PET-OMat-S (machine-learned potential) gives Be2MgSb2 (space group P-3m1) a formation enthalpy of 0.04 eV per atom.
DFT (LDA) gives Al4Ge2La3 (space group P-62m) a formation enthalpy of -0.60 eV per atom.
DFT-r2SCAN predicts that HfSbY (space group P4/nmm) has a formation enthalpy of -0.86 eV per atom.
DFT-r2SCAN gives Ir2Nb2Sr (space group I4/mmm) a formation enthalpy of -0.50 eV per atom.